Calculated properties

| Formula | Symmetry | Theory | Result |
|---|---|---|---|
| Li4CrOsO6 | C2 | r2SCAN+U | largest sphere-integrated spin magnetic moment 2.39 μ_B |
| SrO2 | C2/c | HSE06 | calculated smallest direct band-gap energy Eg,dir 5.49 eV; bandgap calculated with spin–orbit coupling (SOC) 5.10 eV |
| C22H24Eu2O16 | P-1 | r2SCAN+rVV10 | average volume per atom 9.7 Å³/atom |
| LaAgTe2 | P-421m | r2SCAN+rVV10 shifted to the HSE06 gap | RI (long-wavelength limit) 2.92; clamped-ion dielectric permittivity ε(∞) 8.52; real refractive index (589 nm) 3.48; birefringence Δn at long wavelengths 0.100; birefringence at a wavelength of 589 nm 0.072; direct optical absorption onset E_onset at 1 μm⁻¹ 1.99 eV |